{"formula": "Y₄BaSi₅O₁₇", "sg": "P2₁/m, #11", "case": "oxygen vacancy, crystallographic site 2a located at 0, 0, 0", "xc": "r2SCAN with HSE06 band edges", "remark": "further charges may be stable", "(2+/0) transition level above the valence band [eV]": 3.91, "(2+/0) transition level below the conduction band [eV]": 2.73}